Simulation summary

r2SCAN+SOC predicts that the (110) surface of AuCu2Zn [Pmmm] (13.1 Å film) (remark: doubtful: it includes the strain energy of another functional's geometry) has a surface formation energy of 1.17 J m⁻². GGA-PBEsol gives Ru2RhCo3(11-20) [P3m1] (7.9-Å-thick slab) a work function φ of 4.52 eV. r2SCAN+D4 gives a 2D slab of CuF3 [C2/m] (number of layers: 2) a cleavage energy Ecl of 0.20 J m⁻². GGA-PBEsol predicts that Rb2AsOF5(100) [I4mm] (5.9-Å-thick slab) has an ionisation energy of 6.26 eV. r2SCAN meta-GGA gives Hg substituting for Al in Ca2AlGeP [P21/m] (12.5% Hg) a calculated maximum gap around the Fermi energy of 0.287 eV and a calculated occupied-unoccupied gap of 0.000 eV. PET-MAD-S 1.6 (machine-learned potential) predicts that Au2In2SnBi [Cm] has a Hill shear modulus of 9.14 GPa, a Young's modulus (Voigt–Reuss–Hill average) of 26.16 GPa, a Hill-averaged Poisson ratio of 0.431, a longitudinal wave velocity of the polycrystalline aggregate of 2.680 km/s, a polycrystalline transverse sound velocity of 0.935 km/s and an elastic-constant Debye temperature TD of 108.0 K. r2SCAN meta-GGA gives a neutral As antisite on the Bi site in Bi2AsSe [R-3m] (supercell of 28 atoms) a density of states N(E) averaged over approximately EF ± 0.4 eV of 0.462 states/eV per atom. GGA-PBEsol gives Ag2SiTe3 [Cc] a calculated energy band gap of 0.24 eV. GGA-PBEsol predicts that a neutral vacancy on the Cr sublattice in CrPd2Au [P4/mmm] (supercell of 32 atoms) has a density of states N(E) averaged over approximately EF ± 0.4 eV of 1.000 states/eV per atom, a spin polarisation of the electronic states near the Fermi level of 61.91 %, a total magnetization of the cell of 21.53 μ_B and a maximum local spin moment of 3.221 μ_B. GGA-PBEsol predicts that MgRh4Se8(001) [F-43m] (15.6-Å-thick slab) has a density of states N(E) averaged over approximately EF ± 0.2 eV of 0.582 states/eV per atom. When Ti (P63/mmc) is measured, the mean surface energy is 1.7 J/m². GGA-PBEsol gives hexagonal close-packed Ti(10-11) (15.4-Å-thick slab) a surface formation energy of 2.13 J m⁻². r2SCAN+rVV10 gives a neutral Th-on-K antisite (4-fold site) in K4ThO4 [C2/m] (27-atom cell) a calculated maximum gap around the Fermi energy of 1.867 eV and a calculated occupied-unoccupied gap of 0.121 eV. MGGAC gives an Ag substitutional on Ni (site 1 of 2) in PtNi2Cu3Al6 [P4mm] (sublattice concentration 1/8) a density of states N(E) averaged over approximately EF ± 0.4 eV of 0.224 states/eV per atom. HSE06 hybrid DFT gives SrCaCu2As2(11-20) [P-3m1] (6.3-Å-thick slab) an EA of 3.46 eV. GGA-PBEsol predicts that RuNi4Al5(110) [C2/m] (7.7-Å-thick slab) has a work function φ of 4.63 eV. SOGGA gives a neutral Ti vacancy in TiNb2Ga4 [I4/mmm] (28-atom cell) a density of states N(E) averaged over approximately EF ± 0.4 eV of 0.481 states/eV per atom. MACE-MPA-0 (machine-learned potential) predicts that a Lu substitutional on Sc in Heusler ScCu2Ga (sublattice concentration 1/8) has an energy of substitution of 0.12 eV. HISS predicts that TiBi2(010) [Fddd] (5.1-Å-thick slab) has a density of states N(E) averaged over approximately EF ± 0.2 eV of 0.494 states/eV per atom. HSE06 hybrid DFT gives a La substitutional on vanadium in scheelite LuVO4 (12.5% La doping) a total magnetization of the cell of 2 μ_B. WC predicts that a N substitutional on O in Ag2NiO2 [R-3m] (12.5% N doping) (remark: doubtful) has a total magnetization of the cell of 1.029 μ_B. r2SCAN+rVV10 predicts that a neutral Cl vacancy (site 1 of 2) in Fr2AsCl5 [I4mm] (32-atom cell, from the pure elements) (remark: doubtful: it includes the strain energy of another functional's geometry) has a defect formation enthalpy ΔHf of 2.29 eV. PET-OMat-S (machine-learned potential) predicts that Ca4CuNi [Pmn21] has a polycrystalline transverse sound velocity of 2.187 km/s and an elastic-constant Debye temperature TD of 235.5 K. HSE06 hybrid DFT predicts that a sheet of PbBi2Po4 [R-3m] (1 layer) has an EA of 4.31 eV. GGA-PBEsol gives TbCoO3(100) [Pnma] (5.5-Å-thick slab) a density of states N(E) averaged over approximately EF ± 0.2 eV of 1.378 states/eV per atom, a spin polarisation of the electronic states near the Fermi level of -98.23 % and a maximum local spin moment of 5.994 μ_B.